Simulation summary

Formula & Symmetry & Case & Functional & Remark & Activation volume of migration in the basal plane [Å3] & Harmonic TST attempt frequency (Vineyard) for basal-plane hops [THz] & Unstable-mode frequency (magnitude) at the saddle point for a jump in the ab plane [THz] \\
\hline
W5Si3 & I4/mcm & interstitial W & r²SCAN & not checked against measurements; its lowest form is W on Si's site plus Si interstitial; a lower path may exist; the path runs obliquely to this direction & 0.7 & 32 & 1.8 \\